When the etch step (*N)2(*NH)Si(NH2) + HF(g) → (*N)2(*NH)SiF + NH3(g) (HF replacing NH2) on a-Si3N4 surface model with 4.3 NH2 sites and 4.3 NH sites per nm² (four-coordinate Si site, Si-N = 1.71/1.71/1.81/1.85 Å in the initial state, 1.71 Å bond dissociates, 1.16 nm² periodic cell) is calculated with HSE06-D3(BJ)//r2SCAN+rVV10 (remark: not checked against measurements; its edge-sharing tetrahedra may be unusually reactive; one patch of a glass that a learned potential made; one site of one small amorphous model; other bonds change too; the surface is metastable, as it has a lower form), the reaction energy from separated reactants to separated products is -0.75 eV, the ΔE_rxn from isolated reactants to adsorbed products (before desorption) is -1.35 eV and the desorption energy of the gas-phase product is 0.60 eV. We ran RPBE//r2SCAN+rVV10 on the etch step *Ga + *OH + HBr(g) → *Ga-Br + H2O(g) (HBr turning OH into H2O, with its Br going to Ga; once the site has reacted with 1 HBr) on bare amorphous InGaZnO4 (1.16 nm² cell) (remark: not checked against measurements; one patch of a glass that a learned potential made; other bonds change too) and found that its reaction energy from the separated reactants to the separated products, at the best site found is -0.85 eV. When the decomposition of chemisorbed or physisorbed CH3NH to surface-bound CH2NH and H on Al/Sc-terminated Al3Sc(111) is calculated with RPBE//rev-vdW-DF2 (remark: not checked against measurements), the ΔE_rxn (species adsorbed separately) is 0.12 eV. When the reaction Rh(CH2CHCHCH2)(Cp)* → Rh(CH2CHCHCH2)* + (Cp)* on Rh(111) is calculated with optB88-vdW//rev-vdW-DF2 (remark: this method puts whole depositions too far uphill), the ΔE_rxn (species adsorbed separately) is -0.60 eV. When the reaction Ru(tmm)(CO)3 → Ru(tmm)(CO)2* + CO (Ru(tmm)(CO)3 = tricarbonyl(trimethylenemethane)ruthenium) on OH-terminated amorphous SiO2 (4.1 OH nm⁻²) (cell footprint 1.45 nm²) is calculated with HSE06-D3(BJ)//r2SCAN+rVV10 (remark: not checked against measurements; one patch of a glass that a learned potential made; the slab has a lower form), the reaction energy from the separated reactants to the adsorbed products is 0.75 eV, the reaction energy from the separated reactants to the separated products is 0.82 eV and the by-product desorption energy is 0.08 eV. When loss of a C atom from CCN* to the Si-terminated TaSi2(10-12) surface, leaving CN* + C* is calculated with RPBE//rev-vdW-DF2 (remark: not checked against measurements; the surface itself rearranges), the ΔE_rxn (species adsorbed separately) is 0.75 eV. We ran r2SCAN+rVV10//rev-vdW-DF2 on the reaction dmbd* → CH3C(CH)C(CH2)CH3* + H* on Ru/Si-terminated CsCl-type RuSi(110) (dmbd: 2,3-dimethylbutadiene) (remark: not checked against measurements) and found that its ΔE_rxn (species adsorbed separately) is 0.42 eV. When the reaction O-H* + O-TiCl3* → (O)2TiCl2* + HCl (later ligand exchange; following O-H* + TiCl4 → O-TiCl3* + HCl; the grafted Ti is bonded to one O and two OH of the surface) on hydroxylated α-Al2O3(0001), with 15.3 bridging OH per nm² (1.37 nm² cell) is calculated with ωB97M-V//r2SCAN+rVV10 (remark: not checked against measurements), the E_rxn to fully separated products is 1.29 eV, the reaction energy with products still adsorbed is 0.83 eV and the product desorption energy is 0.46 eV. When the reaction CHO2* → H* + CO2 at a full inhibitor layer of HCOOH (bound by HCOOH → CHO2* + ½ H2; 6.7 per nm²) on clean copper (111) surface (cell footprint 1.48 nm²) is calculated with rev-vdW-DF2//r2SCAN+rVV10 (remark: r2SCAN+rVV10 missed its lab check on layers' densities and losses; other bonds change too), the ΔE_r (products adsorbed on the surface) is 0.01 eV, the E_rxn, separated final state is 0.36 eV and the by-product desorption energy is 0.36 eV. When CH3C(C)CHCCH3(a) → CH3C(C)CHCCH2(a) + H(a) on the Ru(0001) facet is calculated with rev-vdW-DF2 (remark: not checked against measurements), the ΔE_rxn (species adsorbed separately) is -0.28 eV. When the surface reaction Al(N(CH3)2)2Cl(ads) → Al(N(CH3)2)Cl(ads) + N(CH3)2(ads) on γ-TiAl(110) with Al termination is calculated with optB88-vdW//rev-vdW-DF2 (remark: this method puts whole depositions too far uphill), the ΔE_rxn (species adsorbed separately) is 0.17 eV. We ran RPBE//rev-vdW-DF2 on SiFI3(a) → SiI3(a) + F(a) on the Si-terminated (10-12) face of NbSi2 (remark: not checked against measurements) and found that its ΔE_rxn (species adsorbed separately) is -0.69 eV. When Ir(C2H5)Cl2(a) → Ir(C2H4)Cl2(a) + H(a) on the Ir(111) facet is calculated with optB88-vdW//rev-vdW-DF2 (remark: this method puts whole depositions too far uphill), the ΔE_rxn (species adsorbed separately) is -0.29 eV. We ran RPBE//rev-vdW-DF2 on the dissociation of adsorbed TiHN into adsorbed TiH and adsorbed N on the N/Ti-terminated (100) surface of TiN (remark: this method puts whole depositions too far uphill) and found that its ΔE_rxn (species adsorbed separately) is 3.19 eV. We ran rev-vdW-DF2//r2SCAN+rVV10 on the etch step *W + *F → WF(g) (the W is an adatom, and takes F from the terrace) on W(110) with 0.9 F per nm² on its terrace (1.13 nm² cell) (remark: not checked against measurements; a structure isn't fully relaxed) and found that its ΔE_rxn (to adsorbed products) is 0.09 eV. When the reaction SiH2I* → SiH2* + I* on Mo(110) is calculated with optB88-vdW//rev-vdW-DF2 (remark: not checked against measurements), the ΔE_rxn (species adsorbed separately) is -1.46 eV. When CH3N(a) → CH3(a) + N(a) on the Al-terminated (110) face of Al3Ti is calculated with rev-vdW-DF2 (remark: not checked against measurements), the ΔE_rxn (species adsorbed separately) is 0.15 eV. When the reaction TiBr4* + H* → TiBr3* + HBr* on Si-terminated C54-TiSi2(111) is calculated with optB88-vdW//rev-vdW-DF2 (remark: this method puts whole depositions too far uphill), the ΔE_rxn (species adsorbed separately) is 1.03 eV. When the reaction SiH2(g) + H* → SiH3* (insertion in a surface bond) at a surface Ge atom on H-terminated Ge(111) (cell cross-section 1.25 nm² parallel to the surface) is calculated with r2SCAN+rVV10 (remark: not checked against measurements; a structure isn't fully relaxed), the energy change on going from the separated reactants to the product is -3.11 eV. When the reaction [CH3S]* + Hf(NMe2)4 → NMe2* + [CH3S]Hf(NMe2)3 (Hf(NMe2)4 = tetrakis(dimethylamido)hafnium) at a full inhibitor layer of methanethiol (bound by MeSH + OH* → CH3S* + H2O; 3.3 per nm²), less one molecule per cell, on OH-terminated amorphous HfO2 (6.7 OH nm⁻²) (cell footprint 1.19 nm²) is calculated with ωB97M-V//r2SCAN+rVV10 (remark: not checked against measurements; one patch of a glass that a learned potential made), the reaction energy from the separated reactants to the separated products is 0.21 eV. We ran rev-vdW-DF2 on the reaction Zr(N(CH3)2)4* → Zr(CH3NCH2)(N(CH3)2)3* + H* on Si-terminated ZrSi2(021) (axes c < a < b) (remark: this method puts whole depositions too far uphill) and found that its ΔE_rxn (species adsorbed separately) is -0.80 eV. When the reaction Si-H + NH3 → Si-NH2 + H2 of one molecule with one Si-H bond in hydrogenated amorphous silicon nitride (a-SiN:H, 20 at.% H, Si44N62H26 supercell) (typical-bond average, N = 3) is calculated with rev-vdW-DF2 on r2SCAN+rVV10 geometries (remark: the same calculation in r2SCAN+rVV10 missed its lab check on reaction energies; the glass is a bond-switching model; at some sites it includes a lasting rearrangement of the glass), the final-state energy relative to the free reactant molecule and pristine glass (by-product in the gas phase, negative if exoergic) is -0.33 eV. We ran r2SCAN on r2SCAN+rVV10 geometries on the reaction Si-O + H2O → Si-OH + H-O of one molecule with one Si-O bond in amorphous SiOC (9 at.% C, no H, modeled as Si42C10O64) (typical-bond average, N = 3) (remark: the same calculation in r2SCAN+rVV10 missed its lab check on reaction energies; the glass is a bond-switching model; at some sites the attacked bond doesn't fully break) and found that its product-state energy with the free molecule plus empty glass as the zero of energy (negative = more stable) is 0.61 eV. When the elementary step MoO2Cl2(ads) + H(ads) → MoO2Cl(ads) + HCl(ads) on tetragonal MoSi2(112) with Si termination is calculated with RPBE//rev-vdW-DF2 (remark: this method puts whole depositions too far uphill; the surface itself rearranges), the ΔE_rxn (species adsorbed separately) is 0.39 eV.